Computed values

Within DD-r2SCAN + one-dimensional multiphonon theory with HSE06 coupling, the H_{i}–F_{O} complex in m-hafnium oxide (at the O site with 3 Hf neighbors (average distance 2.08 Å), spin moment 0 μB in the +2 charge state and 1 μB in the +1 charge state) (remark: one charge is never the lowest (negative U); the pair isn't bound at some charges; from an extrapolated curve; near or past the s-wave limit, so it only shows fast capture; such values missed their lab check badly, and real capture can be far faster) is found to have a direct MPE electron capture cross section at 300 K (initial charge +2) of 2.1e-12 cm².